First-principles data

- vacant Ge site near the interface between a pseudomorphic Si0.5Ge0.5 layer and its Si(001) substrate, Si0.5Ge0.5 side of interface 1, d = 4.9 Å, NN = 2 Ge + 2 Si: hybrid DFT (HSE06) (remark: one site in one model; this method missed its lab check) effective correlation energy U (charge -1) 0.15 eV
- N-doped amorphous Ga-Zn-O (one N_O, Ga:Zn = 1:2), first shell of the O site before the defect is introduced: Ga at 1.89 Å, Zn at 1.96, 2.01 and 2.02 Å: DD-PBE0 (remark: a learned potential made the glass; not checked against measurements, and a related check on crystals missed; a single hole may be bound too weakly; one site in one model) effective correlation energy U -0.19 eV